| Crystal | Functional | SFE slope dγ_SF/dc [mJ/m² per at.%] | Stacking fault energy of the pure metal [mJ/m²] | Misfit volume ΔV [Å^3] |
|---|---|---|---|---|
| Cu host with Pb solute | r²SCAN | -6.240 | 51.074 | 14.297 |
| Au host with Cr solute | r²SCAN | 1.510 | 32.428 | -1.856 |
| Au host with Hf solute | r²SCAN | 0.879 | 32.428 | 2.738 |
| Ag host with S solute | r²SCAN | -2.523 | 18.212 | 1.370 |
| Ti host with W solute | r²SCAN | -23.674 | 349.498 | -2.365 |
| Ir in Cu | r²SCAN | 2.669 | 51.074 | 3.794 |
| Ti host with Cr solute | r²SCAN | -11.167 | 349.498 | -1.999 |
| Al in Au | r²SCAN | -1.716 | 32.428 | -2.907 |